Simulation summary

formula  space group  functional  result
MnSn2SbSe5  Cmc21, no. 36  r²SCAN+rVV10  formation energy from the elements -0.5 eV per atom
ordered LaPd2Sn1.5Ge0.5  P-4m2, no. 115  r2SCAN  ⟨q_Bader⟩(La) 1.60 e; ⟨q_Bader⟩(Pd) -0.87 e; ⟨q_Bader⟩(Sn) 0.15 e; ⟨q_Bader⟩(Ge) -0.16 e
RbPrSiTe4  P21/m  r²SCAN+rVV10  volume per atom 36 Å³/atom
Ba2MgPoO6  Fm-3m, no. 225  r2SCAN  mean atoms-in-molecules (AIM) basin volume for Ba 22.0 Å^3; mean atoms-in-molecules (AIM) basin volume for Mg 4.8 Å^3; mean atoms-in-molecules (AIM) basin volume for Po 11.1 Å^3; mean atoms-in-molecules (AIM) basin volume for O 13.8 Å^3
PtTeSe4  C2/m  r²SCAN+rVV10 shifted to the HSE06 gap  refractive index at 589 nm for light polarized at 23° to a 4.73; RI at 589 nm (along b) 5.36; 589 nm refractive index for polarization 12° off the c-axis 5.28
ordered In0.5GaAl0.5S3  C2/c, no. 15  r2SCAN  ⟨q_Bader⟩(In) 1.50 e; ⟨q_Bader⟩(Ga) 1.36 e; ⟨q_Bader⟩(Al) 2.35 e; ⟨q_Bader⟩(S) -1.09 e
Ti2Pd2In  P4/mbm, no. 127  r2SCAN  imaginary dielectric function ε2 (interband only) at 0.5 eV 37; imaginary dielectric function ε2 (interband only) at 0.75 eV 36; imaginary dielectric function ε2 (interband only) at 1 eV 46; imaginary dielectric function ε2 (interband only) at 1.25 eV 37; imaginary dielectric function ε2 (interband only) at 1.5 eV 33; imaginary dielectric function ε2 (interband only) at 2 eV 26
tetragonal perovskite KCrF3  -  r²SCAN+U  ab-plane hole mass 4.1 m0; c-axis hole effective mass 20 m0
CuHgPtO4  Imma  r²SCAN+U  magnetic moment 0.0 μB/atom
BaLa2Zn6  P6/mmm  r2SCAN  ρλ along the worst axis 19.2 ×10⁻¹⁶ Ω m²
CaGeO3  P-1, no. 2  r2SCAN  number of electrons in occupied 4s states per Ge atom 0.6; DOS-weighted average of E − E_VBM over occupied Ge 4s states -6.78 eV; number of electrons in occupied 4p states per Ge atom 1.0; DOS-weighted average of E − E_VBM over occupied Ge 4p states -3.64 eV; number of electrons in occupied 2p states per O atom 5.1; DOS-weighted average of E − E_VBM over occupied O 2p states -1.87 eV
NaMgMnCl6  C2/c, no. 15  r²SCAN+U shifted to the HSE06 gap  refractive index at 589 nm for light polarized at 35° to a 1.64; 589 nm refractive index for polarization 37° off the c-axis 1.96; RI at 589 nm (along b) 2.06
La2TiIr3P4  P-4m2, no. 115  r2SCAN  ħω_p 2.93 eV; root-mean-square Fermi velocity 5.12 ×10⁵ m/s; electrical resistivity times electron MFP 34.0 ×10⁻¹⁶ Ω m²; lowest plasma frequency ωp 0.58 eV; ħω_p (max) 3.57 eV; figure of merit ρλ along the optimal transport axis 23.4 ×10⁻¹⁶ Ω m²
Pb2NbO2(SeO3)2Br  P21  r2SCAN  ⟨q_Bader⟩(Pb) 1.46 e; ⟨q_Bader⟩(Nb) 2.85 e; ⟨q_Bader⟩(Se) 2.05 e; ⟨q_Bader⟩(Br) -0.64 e; ⟨q_Bader⟩(O) -1.16 e
Zr3PdPt2ZnIn2  Amm2, no. 38  r2SCAN  number of electrons in occupied 4d states per Zr atom 3.0; occupied Zr 4d band center relative to the Fermi level -2.51 eV; number of electrons in occupied 4d states per Pd atom 9.3; occupied Pd 4d band center relative to the Fermi level -3.62 eV; number of electrons in occupied 5d states per Pt atom 8.9; occupied Pt 5d band center relative to the Fermi level -4.01 eV
Ca2NiTiO6  R-3  r²SCAN+U  ∂Eg/∂p 18.7 meV/GPa; calculated V(dE_g/dV) -3.59 eV; calculated volume deformation potential of the minimum direct band gap -3.59 eV; bulk modulus under hydrostatic loading 192 GPa
Sr3In4Ge4  Immm, no. 71  r2SCAN  width of the hyperbolic frequency range 0.00 eV; absorptive part ε2 of the interband dielectric function averaged from 800 to 2500 nm 39
Pt3Si  P21/m, no. 11  r2SCAN  44 component of the elastic stiffness tensor in Voigt notation 81.8 GPa; 55 component of the elastic stiffness tensor in Voigt notation 33.0 GPa; 66 component of the elastic stiffness tensor in Voigt notation 69.8 GPa; 15 component of the elastic stiffness tensor in Voigt notation 3.8 GPa; 25 component of the elastic stiffness tensor in Voigt notation 7.1 GPa; 35 component of the elastic stiffness tensor in Voigt notation 3.2 GPa
SrIrGaSn  R3m  r2SCAN  EFG tensor eigenvalue Vzz for Sr -4.09 ×10²¹ V/m²; EFG asymmetry parameter η at the Sr site 0.00; magnitude of the Sr quadrupole coupling constant 30.1 MHz; max. NQR freq. (Sr) 5.02 MHz; EFG tensor eigenvalue Vzz for Ga 13.1 ×10²¹ V/m²; EFG asymmetry parameter η at the Ga site 0.00
alpha-Mg3Sb2  -  r²SCAN+rVV10  mean atoms-in-molecules (AIM) basin volume for Mg 7.5 Å^3; mean atoms-in-molecules (AIM) basin volume for Sb 53.5 Å^3
BaOs2O6  P-31m  r2SCAN  ab-plane hole mass 0.90 m0; c-axis hole effective mass 2.9 m0
CaMg4  I4/m, no. 87  r2SCAN  formation energy from the elements 0.0 eV per atom
Ba5AlAt5  C2/m, no. 12  r²SCAN+rVV10  mean atoms-in-molecules (AIM) basin volume for Ba 32.9 Å^3; mean atoms-in-molecules (AIM) basin volume for Al 64.0 Å^3; mean atoms-in-molecules (AIM) basin volume for At 62.7 Å^3
CsUNbO6  P21/c  r2SCAN  EFG tensor eigenvalue Vzz for Cs -7.68 ×10²¹ V/m²; EFG asymmetry parameter η at the Cs site 0.43; magnitude of the Cs quadrupole coupling constant 0.637 MHz; max. NQR freq. (Cs) 0.134 MHz; EFG tensor eigenvalue Vzz for U 89.2 ×10²¹ V/m²; EFG asymmetry parameter η at the U site 0.37
ordered Rb0.5Li0.5HoO2  Cmcm, no. 63  r2SCAN  shortest Li–O bond length 1.91 angstrom; shortest Ho–O bond length 2.23 angstrom; shortest Rb–O bond length 2.89 angstrom
AgHgUBr6  P-31c  r²SCAN+rVV10  DOS-weighted average of E − E_VBM over occupied U 5f states -0.30 eV; number of electrons in occupied 4p states per Br atom 5.4; DOS-weighted average of E − E_VBM over occupied Br 4p states -3.59 eV
WMnCo2  Fm-3m, no. 225  r2SCAN  tungsten site moment 0.04 μB; manganese site moment 3.52 μB; cobalt site moment 1.60 μB
Sc6HfS8  Fm-3m, no. 225  r2SCAN  density of states at the Fermi level 0.48 per eV per atom
Mg2Ir5InB2  P4/mbm, no. 127  r2SCAN  number of electrons in occupied 5d states per Ir atom 8.1; occupied Ir 5d band center relative to the Fermi level -3.01 eV; number of electrons in occupied 5s states per In atom 1.1; occupied In 5s band center relative to the Fermi level -7.08 eV; number of electrons in occupied 5p states per In atom 2.5; occupied In 5p band center relative to the Fermi level -4.09 eV
Sr2ZnBiSb  P21/m  r²SCAN+rVV10  density of states at the Fermi level 0.037 per eV per atom
La6Ru2RhPt  R3, no. 146  r2SCAN  L* (CIELAB colour) 77; redness (a*) -2; b* (CIELAB color) 0.00; chroma C* 2
C8H9BrF3NO  P1, no. 1  r²SCAN+rVV10  valence-band separation Ev1 − Ev2 0.03 eV